Calculated properties

1. Al segregant at the Σ3 (111)[1-10] STGB in bcc W, most stable site, one solute atom per 0.70 nm²: r2SCAN meta-GGA minimum Al-W distance from the solute 2.47 Å, Bader charge of solute Al 1.53 e, Voronoi polyhedral volume of the Al solute atom 15.7 Å3